DFT results

Within DFT (PBEsol), monoclinic Nb4VC5(110) surface (space group C2/m, monoclinic) (11.8 Å thick film) is found to have a surface energy of 3.33 J/m². monoclinic In3Al2P3Sb2 (space group Cm, monoclinic) was studied in PBEsol+D3(BJ) (remark: doubtful: it includes the strain energy of another functional's geometry), where its energy of formation equals -0.13 eV per atom. Within DFT (r2SCAN), monoclinic V3PtN(100) surface (space group C2/m, monoclinic) (8.8 Å thick film) is found to have a work function of 4.86 eV. Within DFT (LDA), monoclinic Sc6GeTe3S2 (space group C2, monoclinic) (remark: doubtful: it includes the strain energy of another functional's geometry) is found to have an energy of formation of -1.44 eV per atom. Within DFT (r2SCAN), tetragonal U2RuC2(001) surface (space group I4/mmm, tetragonal) (12.3 Å thick film) (remark: doubtful) is found to have a net moment of 0.40 μB per atom. Neutral O_i in tetragonal ScCu6Si2 (space group P4/mmm, tetragonal) (36 atoms/cell) was studied in DFT (r2SCAN), where its largest shift of a host atom equals 0.167 Å. Within OFR2, tetragonal SrCu2AsSb (space group P4/nmm, tetragonal) is found to have a density of states within about 0.2 eV of the Fermi level of 0.385 states/eV per atom. Within rev-vdW-DF2, Bi6SeS5Te3 (space group Cm) is found to have a volume of 29.0 Å³ per atom. HfTaN (space group P4/nmm) was studied in TASK, where its density of states within about 0.2 eV of the Fermi level equals 0.395 states/eV per atom. rhombohedral Sc4PdNi2Zn(10-10) surface (space group R-3m, rhombohedral) (6.5 Å thick film) was studied in DFT (PBEsol), where its work function equals 3.45 eV. Within DFT (r2SCAN), Ga_Sn in hexagonal Ta2Fe3Sn (space group P63/mmc, hexagonal) (1 of 6 replaced) is found to have a lattice constant a of 4.944 Å, a lattice constant c of 8.290 Å, a mean distance from the doped site to its 6 nearest neighbours of 2.494 Å and a change in volume per atom of -1.551 %. F substituting for S (next to 2 Hf) in Sr2HfS4 (space group Pbam) (1 in 16) was studied in DFT (PBEsol) (remark: doubtful), where its net spin moment of the cell equals 0.142 μB and its largest spin moment on one atom equals 0.036 μB. The (100) surface of stannite Cu2CdGeSe4 (space group I-42m) (14.3 Å film) was studied in DFT (PBEsol), where its surface energy equals 0.69 J/m². monoclinic In3Ga4AlN8 (space group Pm, monoclinic) was studied in hybrid DFT (HSE06), where its computed widest gap near the Fermi level equals 1.942 eV and its computed gap between filled and empty levels equals 1.942 eV. Within rMS-RPBEl, Pd substituting for Co (12-fold site) in GdCo9Si2 (space group I41/amd) (1 in 18) is found to have a density of states within about 0.4 eV of the Fermi level of 0.953 states/eV per atom, a spin polarisation near the Fermi level of -47.24 %, a net spin moment of the cell of 33.17 μB and a largest spin moment on one atom of 6.750 μB. The (110) surface of Hf2AgCu (space group P4mm) (14.1 Å film) was studied in DFT (r2SCAN), where its mean distance to the nearest neighbour equals 2.751 Å, its distance between the film's outermost nuclei equals 11.94 Å and its shortest distance between two atoms equals 2.623 Å. Neutral Vac_S (site 6 of 10) in rhombohedral Ta3NbMoS10 (space group R3m, rhombohedral) (45 atoms/cell) was studied in HSE06+D3(BJ), where its density of states within about 0.4 eV of the Fermi level equals 0.393 states/eV per atom. Neutral Vac_O (next to 3 Mg and 1 Sn) in cubic Mg4HfSnO8 (space group F-43m, cubic) (28 atoms/cell) was studied in TASK, where its computed widest gap near the Fermi level equals 3.012 eV and its computed gap between filled and empty levels equals 3.012 eV. Within PET-OMat-S (machine-learned potential), the (001) surface of HfTa5W6 (space group Immm) (20.5 Å film) is found to have a surface energy of 2.78 J/m². Within AM05, hexagonal Hf4GeC2Bi (space group P-6m2, hexagonal) (remark: doubtful: it includes the strain energy of another functional's geometry) is found to have an energy of formation of -0.77 eV per atom. The (100) surface of Mn2Pt5Zn (space group Pbam) (8.1 Å film) was studied in hybrid DFT (HSE06), where its net moment equals 1.25 μB per atom. Within DFT (r2SCAN), a neutral Ga interstitial in YRh2GaSi (space group P4/nmm) (30-atom cell, from the pure elements) is found to have a defect formation energy of 2.43 eV. Within DFT (PBEsol), Mn substituting for Cu in Cu2GaAlTe4 (space group I-42m) (1 in 8) (remark: doubtful: the moment doesn't fit the electron count, so bands are partly filled on this k-mesh) is found to have a net spin moment of the cell of 4.75 μB and a largest spin moment on one atom of 4.081 μB. The (110) surface of HfZr2TiN4 (space group P4mm) (6.7 Å film) was studied in DFT (PBEsol), where its surface energy equals 1.54 J/m². eta-AuSn4(001) surface (space group Ccce, orthorhombic) (13.0 Å thick film) was studied in DFT (r2SCAN), where its surface energy equals 0.47 J/m². WC-type hafnium monosulfide was studied in DFT (r2SCAN), where its density of states within about 0.4 eV of the Fermi level equals 0.087 states/eV per atom. Within r2SCAN+D3(BJ), monoclinic NbW2S3Te2Se (space group Cm, monoclinic) is found to have an energy of formation of -0.72 eV per atom. Within DFT (r2SCAN), neutral Pd_Br in tetragonal Rb2PdBr4Cl2 (space group I4/mmm, tetragonal) (36-atom cell, chemical potentials of the pure elements) (remark: doubtful) is found to have a defect formation energy of 0.49 eV. scheelite-type LiBiF4(101) surface (9.6 Å thick film) was studied in HSE03, where its ionization potential equals 7.67 eV. Hf3ZrO2 (space group Imma) was studied in r2SCAN+D3(BJ)-ATM, where its energy of formation equals -1.86 eV per atom. tetragonal Ir2Ni(001) surface (space group I4/mmm, tetragonal) (16.2 Å thick film) was studied in vdW-DF-C09, where its work function equals 5.59 eV. A neutral Rh vacancy in TaNbMoRh (space group F-43m) (32-atom cell, from the pure elements) was studied in DFT (r2SCAN) (remark: doubtful), where its defect formation energy equals 2.81 eV.